Simulation summary

We ran DFT-HSE06 on the (101) surface of lanthanum nickel oxide La2Ni2O5 (space group P42/m) (t_film = 8.3 Å) and found that its mean distance to the nearest neighbour is 1.980 Å, its distance between the film's outermost nuclei is 7.558 Å and its shortest distance between two atoms is 1.777 Å.

When Pb4Cd3Te2SSe4 (space group Cm) is calculated with DFT-PBEsol, the density is 7.763 g/cm³, the mean distance to the nearest neighbour is 2.818 Å, the lattice constant a is 13.25 Å, the lattice constant b is 6.055 Å, the lattice constant c is 9.572 Å and the β of the conventional cell is 99.78 °.

We ran HSE03 on Ti substituting for Hf in Hf2Ta3Nb3C8 (space group C2/m) (1 in 4) and found that its density of states within about 0.4 eV of the Fermi level is 0.276 states/eV per atom.

We ran PET-OMAD-S (machine-learned potential) on Sb substituting for Sn in SnPtSe4 (space group P-3m1) (1 in 4) (remark: doubtful: it includes the strain energy of another functional's geometry) and found that its substitution energy is 0.6 eV.

When the tungsten chromium boride WCrB2 (space group I41md) is calculated with DFT-PBEsol, the formation energy is -0.5 eV per atom.

When a bismuth-for-tantalum substitution in Ta-Co compound Ta2Co (space group I4/mcm) (1 in every 16 substituted) is calculated with r2SCAN+SOC (remark: doubtful: it includes the strain energy of another functional's geometry), the substitution energy is 2.1 eV.

When a 2D sheet of AlSCl (space group P3m1) (2-layer-thick film) is calculated with r2SCAN+D3(BJ) (remark: doubtful), the electron affinity is 5.6 eV.

When the (100) surface of FeSeO4 (space group Pmn21) (11.9 Å film) is calculated with DFT-HSE06 (remark: not the ground state), the net magnetic moment is 0.7 μB per atom.